Simulation summary

HSE run on zinc-blende gallium(III) arsenide, interstitial W, charge +1, spin 1/2, about C3v symmetry, nucleus: As with 4 Ga at 2.37 to 2.46 Å, 5.11 Å from the atom with the most spin (remark: the isotropic part lacks core polarization; in a test radical the isotropic part was over 25% off the all-electron value) finished: A_iso(⁷⁵As) = 64.5 MHz, ⁷⁵As dipolar hyperfine coupling A_dip (A∥ = A_iso + 2A_dip) = 12.3 MHz